First-principles data

Formula, Symmetry, Case, Functional, Remark, Result, experimental value
orthorhombic Hf2ZrVO8, #65, -, PET-OMat-S (machine-learned potential), -, min. optical phonon freq. at Γ (imag. as negative) 78.72 1/cm, -
Y2Al3N5, I4/mmm, -, r2SCAN, -, min. optical phonon freq. at Γ (imag. as negative) -300.9 1/cm, -
InBP2, R3m, -, MACE-MPA-0 (machine-learned potential), -, min. optical phonon freq. at Γ (imag. as negative) 83.06 1/cm, -
orthorhombic W3Cu2Al4, #21, -, MACE-MPA-0 (machine-learned potential), -, min. optical phonon freq. at Γ (imag. as negative) -99.06 1/cm, -
YScInN3, I4mm, +1% biaxial strain in the (100) plane, PET-OMAD-S (machine-learned potential), -, min. optical phonon freq. at Γ (imag. as negative) 107.8 1/cm, -
rock-salt PbSe, #225, +0.8% axial strain in the [110] direction, LDA, -, min. optical phonon freq. at Γ (imag. as negative) 26.54 1/cm, -
cubic NaCsGeBr6, #216, -, PBEsol, -, min. optical phonon freq. at Γ (imag. as negative) -30.58 1/cm, -
rutile SnO2, P42/mnm, +1.2% biaxial strain in the (001) plane, PBEsol, -, min. optical phonon freq. at Γ (imag. as negative) 113.9 1/cm, -
rhombohedral Ru4GeSi3, #146, -, PET-OMat-S (machine-learned potential), -, min. optical phonon freq. at Γ (imag. as negative) 136.2 1/cm, -
HgPbBi2, P4/mmm, -, PET-OMat-S (machine-learned potential), -, min. optical phonon freq. at Γ (imag. as negative) 34.04 1/cm, -
antifluorite Na2Se, Fm-3m, +2% uniaxial strain along [001], PBE, -, "min. optical phonon freq. at Γ (imag. as negative) 150.6 1/cm; relative permittivity εr (electronic contribution, averaged over directions) 3.912", -
orthorhombic InGaAsSb, #25, -, PBEsol, -, min. optical phonon freq. at Γ (imag. as negative) 46.80 1/cm, -
tetragonal Sr3AlNbO7, #107, -, MACE-MPA-0 (machine-learned potential), -, min. optical phonon freq. at Γ (imag. as negative) 72.49 1/cm, -
hexagonal MnFe, #187, -, PBEsol, -, min. optical phonon freq. at Γ (imag. as negative) 213.3 1/cm, -
hexagonal Li3As, #191, -, PBEsol, doubtful, "min. optical phonon freq. at Γ (imag. as negative) 67.33 1/cm; relative permittivity εr (electronic contribution, averaged over directions) 5.611; mean long-wavelength refractive index 2.369", "Li3As (P63/mmc): refractive index 2.28 (at 589 nm, only one index listed)"
tetragonal NaBa4Bi3O, #140, -, MACE-MPA-0 (machine-learned potential), -, min. optical phonon freq. at Γ (imag. as negative) 31.69 1/cm, -
hcp Ag, P63/mmc, -, CHGNet 0.3.0 (machine-learned potential), -, min. optical phonon freq. at Γ (imag. as negative) 47.80 1/cm, -
cubic CaB6, #221, in the LaB6 lattice, PET-MAD-S 1.6 (machine-learned potential), -, min. optical phonon freq. at Γ (imag. as negative) 156.9 1/cm, -
rhombohedral Mg2Zn5O7, #160, -, rigid-ion Morse (force field), -, min. optical phonon freq. at Γ (imag. as negative) 39.68 1/cm, -
trigonal InGaP2, #156, -2.4% equibiaxial strain in (0001), PET-MAD-S 1.6 (machine-learned potential), -, min. optical phonon freq. at Γ (imag. as negative) 64.06 1/cm, -
WC-type NbN, -, +1% equibiaxial strain in (0001), PET-MAD-S 1.6 (machine-learned potential), -, min. optical phonon freq. at Γ (imag. as negative) 493.1 1/cm, -
MoTe2, -, "freestanding sheet, εyy = +1.6%, other strain components zero, y in-plane and ⊥ shortest lattice vector", CHGNet 0.3.0+D3(BJ) (machine-learned potential), -, min. optical phonon freq. at Γ (imag. as negative) 92.86 1/cm, -
stishovite (SiO2), P42/mnm, +3.6% shear strain between [100] and [001], LDA, -, "min. optical phonon freq. at Γ (imag. as negative) 215.3 1/cm; relative permittivity εr (electronic contribution, averaged over directions) 3.424", unstrained SiO2 (amorphous): electronic permittivity 2.25
tetragonal Cs2ScAgCl6, #123, -, PET-OMat-S (machine-learned potential), -, min. optical phonon freq. at Γ (imag. as negative) 25.30 1/cm, -